Calculated properties

Compound	Case	Method	Remark	E − E_polar for the same capacitor stack [meV per formula unit]	ΔE_interfaces+field relative to the polar capacitor [J m-2]
short-circuited capacitor of (001)-oriented monoclinic ZrO2 (space group P21/c) with (110)-oriented platinum electrodes	8 cation planes, film clamped to the polar phase's lattice, twofold axis a along the polar phase's long axis, fcc Pt strained to the film, abrupt single-domain model	r2SCAN+rVV10	not checked against measurements; the electrode is strained by up to 5.3%; an electrode reconstructed; an electrode reconstructed in the reference capacitor	-14	0.15